Q: What does rev-vdW-DF2 give for solid Ti(C8H11)Br3 (C8H11 has SMILES Cc1cc[c-](C)c1C) (2 formula units per primitive cell of the P-1 molecular crystal)?
A: The density is 2.258 g/cm³ and the lowest optical phonon wavenumber at Γ is 28 cm-1.

Task: estimate the r2SCAN+rVV10 result for Al-doped tetragonal (P42/nmc) Hf0.5Zr0.5O2 with Al on 6.25% of cation sites and compensating vacancies on 1.56% of O sites (in-plane lattice fixed to the polar phase's (111) plane at 0% biaxial strain, most stable orientation of this phase, one Hf15Zr15Al2O63 special quasirandom structure) (remark: the tetragonal cell is distorted, and is tetragonal only on average).
Answer: density 7.941 g/cm³ and effective polar phonon frequency 199 cm-1

Q: What does r2SCAN+rVV10 give for wurtzite AlN co-doped with Mg (8.33% of cation sites) and V (4.17% of cation sites) (relaxed lattice parameters and positions (zero stress), one Al42Mg4V2N48 SQS, no configurational averaging)?
A: The density is 3.279 g/cm³, the effective polar phonon frequency (perpendicular to c) is 649 cm-1 and the effective polar phonon frequency (along c) is 590 cm-1.

Task: estimate the GGA-PBEsol result for W65P35 with an amorphous structure (generated by melt quenching) (remark: a learned potential made the glass).
Answer: density 14.5 g/cm³